Simulation summary

formula, case, method, remark, nuclear quadrupole coupling constant C_Q of ²H [MHz], ηQ
melt-quenched amorphous InGaZnO4 (quench rate 270 K/ps), "H atom (of a hydroxyl; nearest O at 0.990 and 1.85 Å; its O has Zn at 1.96 Å (which has 4 O), Zn at 1.99 Å (4 O), Zn at 2.16 Å (5 O)) at an O vacancy holding two H (charge +2; as one H on metal and a hydroxyl; the missing O was bonded to 2 Ga and 1 Zn; nearest metals Ga at 1.8 Å, Zn at 1.9 Å, Ga at 2.4 Å, In at 2.8 Å and Zn at 3.6 Å)", r2SCAN, "such values missed their lab check, which had only other elements; a learned potential made the glass; includes a lasting rearrangement of the glass", 0.220, 0.02